Computed values

| compound | symmetry | case | functional | remark | result |
|---|---|---|---|---|---|
| Si3C | No. 115 | P-on-Si substitution (P_Si) (next to 2 C), 8.33% P | PBE+D4 | - | density of states within about 0.4 eV of the Fermi energy 0.144 states/eV per atom |
| NiZr6Te2 | No. 189 | Hf-on-Zr substitution (Hf_Zr) (14-fold site), 16.7% Hf | LDA | - | density of states within about 0.4 eV of the Fermi energy 0.694 states/eV per atom |
| PTaC2 | - | sheet | optB88-vdW | - | density of states within about 0.4 eV of the Fermi energy 0.298 states/eV per atom |
| AlB2-type TiB2 | P6/mmm | W substituting for Ti, 1 in 8 | PBE | - | density of states within about 0.4 eV of the Fermi energy 0.210 states/eV per atom |
| Zn4Th | No. 139 | under -1.5% of biaxial strain in the (001) plane | PBEsol | - | density of states within about 0.4 eV of the Fermi energy 0.605 states/eV per atom |
| ordered W0.8Mo0.2N | No. 187 | neutral Mo monovacancy (V_Mo), 40-atom cell | AM05 | - | density of states within about 0.4 eV of the Fermi energy 0.468 states/eV per atom |
| Ta3VW2N6 | Pmm2 | O substituting for N (next to 4 Ta and 2 W), 8.33% O | r2SCAN | - | density of states within about 0.4 eV of the Fermi energy 0.395 states/eV per atom |
| VMoW2S8 | No. 25 | Fe-on-W substitution (Fe_W) (site 1 of 2), 1 in 4 | LDA | - | density of states within about 0.4 eV of the Fermi energy 0.386 states/eV per atom; spin polarisation of the electronic states near the Fermi level 21.84 %; M_tot per cell 1.323 Bohr magnetons; largest atomic spin magnetic moment 1.118 Bohr magnetons |
| Al2RuCo | No. 225 | neutral Al-on-Co antisite defect (Al_Co), 32-atom cell | PBE | - | density of states within about 0.4 eV of the Fermi energy 0.340 states/eV per atom |
| Sn2Ir | No. 225 | - | PBEsol | - | density of states within about 0.4 eV of the Fermi energy 0.446 states/eV per atom |
| RuPt3 | Imm2 | - | r2SCAN | - | density of states within about 0.4 eV of the Fermi energy 1.427 states/eV per atom |
| CoMnP | No. 189 | - | PBEsol | doubtful: the average over energy may be far from the value at the Fermi level itself, and can even change the other way | density of states within about 0.4 eV of the Fermi energy 0.691 states/eV per atom; spin polarisation of the electronic states near the Fermi level -24.50 % |
| WTaTe4 | No. 187 | - | r²SCAN+rVV10 | - | density of states within about 0.4 eV of the Fermi energy 0.410 states/eV per atom |
| vanadium aluminum carbide MAX phase | No. 194 | - | r2SCAN | - | density of states within about 0.4 eV of the Fermi energy 0.522 states/eV per atom |
| Si6C5Ge | No. 1 | N-on-C substitution (N_C) (site 3 of 5), 1 in 10 | PBE | - | density of states within about 0.4 eV of the Fermi energy 0.123 states/eV per atom |
| AlMoB MAB phase | - | - | AM05 | - | density of states within about 0.4 eV of the Fermi energy 0.235 states/eV per atom |